DFT results

r2SCAN meta-GGA gives the W_Ti substitutional defect at the coherent heterointerface of C54 TiSi2(001) and α-quartz SiO2(0001) (O-terminated) (one solute atom per 0.59 nm², matched at 1:1 surface cells, rotated by 0.1°, SiO2 strained by -2.9% and -3.4%, with a the shortest axis and c the longest) (remark: not checked against measurements; an idealized interface, with no sites tried inside the SiO2; the host has moments that may be an artifact; the conductor would break within itself first; the fracture surfaces are metastable; the bare oxygen-rich face may have a lower form) a free-surface segregation energy from a substitutional site in bulk TiSi2 (negative if bound), solute on the TiSi2 fracture surface of 0.00 eV.